Simulation summary

rhombohedral V2CoMnO6 (R3) / r2SCAN meta-GGA / largest atomic spin magnetic moment 4.330 μB